Computed values

According to GGA-PBEsol, a neutral Hf vacancy in HfZrRuRh [F-43m] (32-atom cell) has an average DOS within approximately ±0.4 eV of the Fermi level of 0.662 states/eV per atom. At the r2SCAN+SOC level, a neutral Se-on-S antisite defect in PSSc4Se2 [P2/m] (32-atom supercell) shows an average DOS within approximately ±0.4 eV of the Fermi level of 0.452 states/eV per atom.